formula & space group & system & method & remark & result \\
\hline
low-density a-InGaZnO₄ model with ρ = 5.24 g·cm⁻³ & - & H atom (neighbours Ga at 1.65 Å (which has 3 O), Ga at 1.84 Å (3 O); nearest O at 2.72 and 2.81 Å) at an O vacancy holding one H (charge +1; as H on metal; the missing O was bonded to 2 Ga and 1 Zn; nearest metals Ga at 1.7 Å, Ga at 1.8 Å, Zn at 3.4 Å, Ga at 3.9 Å and In at 3.9 Å) & LAK on r²SCAN geometries & such values missed their lab check, which had only other elements; a learned potential made the glass & ²H quadrupole coupling constant C_Q 0.086 MHz; electric-field-gradient (EFG) asymmetry η 0.09 \\
Ru(0001), with a quarter layer of O in hcp hollows (2×2) & - & C atom (in C2H6N; bonded to 3 H and N; C-N 1.47 Å) of the adsorbed product of the step Hf(NMe2)4 → Hf(NMe2)3* + NMe2*, coverage 0.99 per nm² & RPBE ΔSCF on r²SCAN+rVV10 geometries & its lab check passed, but had no case like this; the product may have lower forms & carbon 1s electron binding energy below the Fermi level after calibration against a single experimental peak 285.24 eV \\
gaseous AlHMeCl & - & name: chlorohydrido(methyl)aluminium & ωB97M-V//ωB97X-D3(BJ) & not checked against measurements & adiabatic electron affinity EA_ad 0.32 eV; vertical detachment energy of the anion 1.23 eV \\
AlClF₂* → AlF₂* + Cl* on Al/Ir-terminated IrAl(110) & - & - & optB88-vdW//rev-vdW-DF2 & this method puts whole depositions too far uphill & reaction energy for separately adsorbed reactants and products 0.19 eV \\
non-crystalline SiO₂ with 4.1 surface OH groups per square nanometer & - & tetrakis(ethylmethylamido)hafnium adsorbed on a full inhibitor layer of acetic acid (bound by AcOH + OH* → C2H3O2* + H2O; 3.4 per nm²), in-plane cell area 1.45 nm², pressure of the gas 10 Pa & transition-state theory on rev-vdW-DF2//r²SCAN+rVV10 & not checked against measurements; one patch of a glass that a learned potential made; the slab has a lower form; with estimated vibrations & log10 θ_eq of the intact molecule at 250 °C, neglecting reactions -13.6 \\
SrIr₂B₂ & Fddd & r²SCAN geometry, a < b < c setting & LAK + Boltzmann transport with a constant relaxation time & the same calculation in r2SCAN missed its lab check on Hall coefficients for a constant mean free path; the mean Hall coefficient's sign depends on the scattering that is assumed; so anisotropic that a polycrystal's value can lie far from the mean & ordinary Hall coefficient for B ∥ a and ω_cτ ≪ 1 at 295 K (R_H < 0 for electrons) 13.7 ×10⁻¹⁰ m³/C; normal Hall coefficient at 295 K (low field along b, negative for n-type conduction) -1.50 ×10⁻¹⁰ m³/C; R_H (ordinary, B → 0, B ∥ c, T = 295 K, negative if electron-like) -16.5 ×10⁻¹⁰ m³/C; orientation-averaged normal Hall coefficient at 295 K (low field, negative for n-type conduction) -1.44 ×10⁻¹⁰ m³/C \\
3C-SiC & F-43m & Ni on Si's site, net spin 2 μB at charge 0 and 3 μB at charge -1 & HISS + one-dimensional multiphonon theory with HSE06 coupling & other routes probably dominate; such values missed their lab check badly, and real capture can be far faster & direct MPE electron capture cross section at 300 K (initial charge 0) 3.9e-23 cm² \\
the gas-phase dissociative ionization e⁻ + SiMe3(NHMe) → SiMe2(NHMe) + CH3⁺ + 2 e⁻ & - & - & r²SCAN-D4//ωB97X-D3(BJ) & not checked against measurements & 0 K thermochemical threshold energy 13.70 eV \\
I-atom loss on electron ionization of gaseous TeI₄ (products: TeI₃⁺ + I + 2 e⁻) & - & - & r²SCAN-D4//ωB97X-D3(BJ) & not checked against measurements & 0 K thermochemical threshold energy 8.47 eV \\
single Ni atom on freestanding 1H-WSe₂ monolayer with two adjacent Se column vacancies (four Se atoms missing) & - & - & HSE06+rVV10 on r²SCAN+rVV10 geometries & the same calculation in r2SCAN+rVV10 missed its lab check & adsorption energy at the most stable site, relative to the isolated atom (positive = bound) 3.47 eV; transition-state energy for penetration relative to the free atom -2.32 eV; relative energy of the deepest site (zero: adatom on pristine sheet) -1.68 eV; transition-state energy of through-layer migration, adatom on the pristine layer as reference -0.53 eV \\
H loss from adsorbed cyclopentadienyl to give cyclo[CCHCHCHCH]* and H* on Mo(321) & - & - & rev-vdW-DF2 & - & TS C···H distance (bond cleavage) 1.63 angstrom; rigid-slab imaginary frequency at the first-order saddle point, given as a positive number 1071 cm-1; net charge on the adsorbate at the saddle point (Bader partitioning) -0.82 e; ΔE_ZPE‡ for the forward reaction -0.14 eV \\
hydroxylated bixbyite In₂O₃(111) surface with a bridging OH density of 3.4 nm⁻² & - & reaction O-H* + In(acac)3 → O-In(acac)2* + Hacac (first ligand exchange), 1.78 nm² supercell & RPBE//r²SCAN+rVV10 & r2SCAN+rVV10 missed its lab check on barriers; crowded by its periodic images & E_a from the adsorbed state 0.46 eV; saddle-point energy relative to the separated reactants 1.75 eV; backward barrier from the adsorbed products 0.36 eV \\
Si substituting for Hf at the 180° domain wall on (100) in ferroelectric orthorhombic (Pca2_1) Hf₀.₅Zr₀.₅O₂ & - & wall preserving the tetragonal pattern and polar-layer registry, alternating cation layers stacked along c, defect of charge 0 at (0, 0, 0) in the nonpolar parent cell, one per 51 Å² of wall & LDA on r²SCAN+rVV10 geometries & not checked against measurements; the defect partly reverses its neighbours; the wall slides freely from some places; the fixed cell favours places midway through a step; the wall is held partway through a step, so it depends on the defects' spacing & defect–domain-wall binding energy (positive = attractive) 0.412 eV \\
amorphous InGaZnO_x (In/Ga/Zn molar ratio 4/2/3) & - & O atom (bonded to 1 In, 1 Ga and 1 Zn; 3.22 Å from the defect) at an O vacancy holding one H (charge -1; as H on metal; the missing O was bonded to 1 In, 1 Ga and 1 Zn; nearest metals Ga at 1.4 Å, In at 1.8 Å, Zn at 2.2 Å, In at 3.2 Å and Zn at 3.3 Å) & HSE06 on r²SCAN geometries & such values missed their lab check; a learned potential made the glass; it may ionize in a larger cell; metals trap two of the electrons, and in HSE06 such forms are almost never as stable as charge +1 & nuclear quadrupole coupling constant C_Q of ¹⁷O 3.51 MHz \\
gaseous CH2SiH3 & - & name: silylmethyl radical & r²SCAN-D4//ωB97X-D3(BJ) & this method's mean absolute error is over its lab check's limit & adiabatic electron affinity EA_ad 0.86 eV \\
monoclinic HfO2 & P21/c & interstitial vanadium (V, which isn't a vacancy), in the lowest form on its migration path & r2SCAN meta-GGA & a rival form or path lies close; the supercell may bias an open shell's anisotropy; not checked against measurements & minimum eigenvalue of the elastic dipole tensor P(q = +2), electron chemical potential at the VBM (positive for a defect that expands the host) -4.6 eV; median eigenvalue of P_ij for q = +2 and E_F = E_v (positive = lattice expansion) 11.3 eV; highest principal component of the elastic dipole tensor, P_max (charge state +2, Fermi level at the valence band maximum, positive for expansion of the host) 19.0 eV \\
second intermediate in the aqueous cleavage of the Si-O bond of SiF2-O in the ring SiF2O(SiH2O)2 (a cluster model of strained SiO2) by HF with H3O⁺ & - & 3 further explicit waters, etchant at 1 mol/L, its parts already together, associative path; at this point: adduct & ωB97M-V/SMD//B3LYP-D4 & - & Wiberg bond index of the Si–O bond to the leaving group 0.33; IAO charge on the central Si atom 2.04 e; IAO charge on the leaving O -0.85 e \\
gaseous CoMe(CO)3 & - & name: tricarbonyl(methyl)cobalt & ωB97X-D3(BJ) & a ground state's spin is unsure & ZPE 1.673 eV \\
post-reactive complex in the gas-phase abstraction reaction of H atoms with RuCl₂(CO)₃ to give RuCl(CO)₃ and HCl & - & multiplicity = 2 & PBE0-D3(BJ)//ωB97X-D3(BJ) & not checked against measurements & H_rel (298 K, separated reactants as zero) -170.3 kJ/mol \\
polar orthorhombic Hf₀.₅Zr₀.₅O₂ (space group 29) with cation-site Al at 6.25% and compensating O vacancies on 1.56% of the O sublattice & - & relaxed lattice parameters and positions (zero stress), one Hf₁₅Zr₁₅Al₂O₆₃ SQS, no configurational averaging & r²SCAN+rVV10 & - & CN_eff(O) 3.3; d_mean(O), bond length 2.113 angstrom \\
(110)-oriented W with a (2×1) superstructure of O in threefold hollows (one O per two surface W atoms) & - & reaction MoF6 → MoF5* + F*, in-plane cell area 1.13 nm², pressure of the gas 10 Pa & transition-state theory on r²SCAN+rVV10 & this method missed its lab check on sticking probabilities; includes a rearrangement of the surface; other bonds change too; the product can fall back, so it assumes a further step that takes 1 s & log10 of the site-normalised net rate (s⁻¹) at 150 °C, parallel reactions not considered 2.4; log10 of the site-normalised net rate (s⁻¹) at 250 °C, parallel reactions not considered 2.0; log10 of the site-normalised net rate (s⁻¹) at 350 °C, parallel reactions not considered 1.7; log10 of the site-normalised net rate (s⁻¹) at 450 °C, parallel reactions not considered 1.1 \\
reaction HCl* → Cl* + H* on Ni/Si-terminated NiSi(111) precovered with 3.5 Cl per nm² & - & supercell area of 1.16 nm² & rev-vdW-DF2 & - & TS Cl···H distance (bond cleavage) 1.52 angstrom; rigid-slab imaginary frequency at the first-order saddle point, given as a positive number 681 cm-1; net charge on the adsorbate at the saddle point (Bader partitioning) -0.28 e; ΔE_ZPE‡ for the forward reaction -0.10 eV \\
dissociative electron capture by gaseous IrOI to give IrI⁻ and atomic oxygen & - & - & PBE0-D3(BJ)//ωB97X-D3(BJ) & not checked against measurements; a ground state's spin is unsure & 0 K thermochemical threshold energy 2.84 eV \\
non-crystalline Al₂O₃ with 7.2 surface OH groups per square nanometer & - & reaction [C2H3O2]* + MoCp2H2 → H* + [C2H3O2]MoH(C5H5)2* (MoCp2H2 = bis(cyclopentadienyl)dihydridomolybdenum) at a full inhibitor layer of acetic acid (bound by AcOH + OH* → C2H3O2* + H2O; 5.4 per nm²), less one molecule per cell,, surface cell area 1.11 nm² & ωB97M-V//r²SCAN+rVV10 & not checked against measurements; one patch of a glass that a learned potential made; the reference layer relaxed to a lower form; the slab has a lower form & energy of the adsorbed products relative to the separated reactants 1.06 eV \\
H₂O* dissociation into OH* and H* on the Si-terminated (112) surface of tetragonal MoSi₂ with 7.3 preadsorbed O atoms per nm² & - & supercell area of 1.24 nm² & harmonic transition-state theory on optB88-vdW//rev-vdW-DF2 & the same calculation in rev-vdW-DF2 missed its lab check on clean surfaces' barriers; the surface itself rearranges; the layer rearranges into a lower form than its reference; the layer has a lower arrangement that the search missed; the barrier may be too high, as the path starts above the reactants' lowest state; counts from the reactant's rearranged layer; the top may be too high, as its layer is in a higher form than the reactant's; may include a further rebuilding of the surface & log10 k_fwd (s⁻¹) at 200 °C 6.8; log10 k_fwd (s⁻¹) at 300 °C 7.9; log10 k_fwd (s⁻¹) at 400 °C 8.8; common logarithm of the rate constant of the back reaction in s⁻¹ per site, at 300 °C and unit coverages -3.6 \\
c-Si & - & (Sn_{Si} + Zn_{Si}) complex, charge -1, spin 1/2, about C3v symmetry, nucleus: Si with 3 Si at 2.34 to 2.35 Å and 1 Sn at 2.53 Å, 2.53 Å from the atom with the most spin, mean of 3 alike & DD-PBE0 on HSE06 geometries & the isotropic part lacks core polarization & ²⁹Si isotropic hf coupling (A_xx + A_yy + A_zz)/3 -3.91 MHz; silicon-29 dipolar hyperfine coupling constant (A∥ − A_iso)/2 -3.71 MHz \\
one Mn atom on free-standing monolayer 1H-WS2 with a vacancy of one W and three of its S neighbours (cut from the upper face) & - & - & r²SCAN+rVV10 & not checked against measurements; the atom falls into the opening, which then holds it; a hop in from further out wasn't calculated; leaving the opening costs more & energy barrier for penetration through the sheet from above, measured from the landing site 0.00 eV; bottom-to-top penetration barrier (E_b) from the as-landed adsorbed state 0.00 eV \\
single Cu adatom on a pseudomorphic Rh overlayer two atomic layers thick on Cu(111) & - & - & RPBE & not checked against measurements; the adatom is partly embedded, or the surface buckles under it; probably depends on the cell's size; the added element's arrangement is assumed & adatom migration barrier for hopping in the most favourable direction 0.074 eV \\
Y,Ti-codoped polar orthorhombic (Pca2_1) ZrO₂ with Y on 6.25% and Ti on 3.12% of the cation sites and compensating vacancies on 1.56% of the O sites & - & relaxed lattice parameters and positions (zero stress), one Zr₂₉Y₂TiO₆₃ SQS, no configurational averaging & HSE06 hybrid DFT & not checked against measurements & unit-cell edge length a 5.271 angstrom; b lattice parameter 5.079 angstrom; c lattice parameter 5.106 angstrom \\
homogeneous gas reaction in which BCl₃ and AlH₃ swap ligands to yield BHCl₂ and AlH₂Cl & - & - & PW6B95-D3(BJ)//ωB97X-D3(BJ) & not checked against measurements & ΔH_TS (298 K, singlet, step 2 of 2, vs. separated reactants) -101.9 kJ/mol \\
hydrogen-terminated (100) surface of Si₀.₅Ge₀.₅ (2×1 reconstruction, one H per dimer atom) & - & reaction Si-H* + MoO2Cl2 → Si-MoO2Cl* + HCl (ligand exchange on a hydrogen-ended surface), 1.22 nm² supercell & transition-state theory on r²SCAN+rVV10 & not checked against measurements; one random arrangement of the alloy & log10 of the rate constant in s⁻¹ from the adsorbed state at 300 °C 2.3; log10 of the rate constant in s⁻¹ from the adsorbed state at 400 °C 3.9 \\
bare Pt(111) & - & reaction HfCl4 → HfCl3* + Cl* (dissociative adsorption), 1.07 nm² cell & rev-vdW-DF2//r²SCAN+rVV10 & not checked against measurements; its electronic state is in doubt & adsorption energy before reaction, E(adsorbed) − E(separated) -1.53 eV; ΔE_rxn from the separated reactants to the product -1.45 eV \\